First-principles data

Compound; Symmetry; Case; expt.; Functional; E_f [eV per atom]
triclinic LiY7Ni7SiF40; P1; -; -; r²SCAN+U; -3.44
TlCu5O3; P-3m1; -; -; r²SCAN+U+rVV10; -0.56
Y2Co3NiSi4; P-4m2; -; -; r²SCAN; -0.79
YPaAs2; P4/nmm; -; -; r²SCAN; -1.50
monoclinic Ir2Ga; P2/m; -; -; r²SCAN; -0.26
KIrSb; P4/nmm; -; -; r²SCAN+rVV10; -0.29
monoclinic Rb2Cu2ThS4; C2/m; -; -; HSE06; -1.39
tetragonal ordered In2Se1.5S1.5; I4_1md; -; -; r²SCAN+rVV10; -0.73
triclinic Ba7LaMnNb15O48; P1; -; -; r²SCAN; -3.08
tetragonal Zn2BeWN4; I-4; -; -; r²SCAN; -0.59
trigonal La2IrCl2; P-3m1; -; -; r²SCAN; -1.82
Co4CuGa9Ge2; P2; -; -; rev-vdW-DF2; -0.18
monoclinic CeZr3C2N2; P2_1/m; -; -; r²SCAN; -1.41
Y2CoMnO6; P21/c; -; -; HSE06; -2.72
rhombohedral (NH4)2ThW6(S2)6(S6)S2Br14; R-3; -; -; HSE06+D3; -0.56
TaNb2B6; P6/mmm; -; -; r²SCAN; -0.73
tetragonal Ta2W4Mo3; P4/nmm; -; -; r²SCAN; -0.13
tetragonal RbIn8As7Te2; P-4m2; -; -; r²SCAN; -0.49
pure-silica chabazite (SiO2); -; -; SiO2 (amorphous, vitreous): formation enthalpy -903.49 kJ/mol (298 K); r²SCAN; -3.00
rhombohedral V3B7; R-3m; no spin; -; r²SCAN; -0.68
tetragonal Li3Zn2Be2Al3S10; I-42d; -; -; r²SCAN; -1.31
monoclinic Mn5Ge4O18; C2/m; -; -; r²SCAN; -1.88
tetragonal KPt5Ge2; I4/mcm; -; -; r²SCAN; 0.12
monoclinic Y12Ta2WTcO28; P2; -; -; r²SCAN; -3.53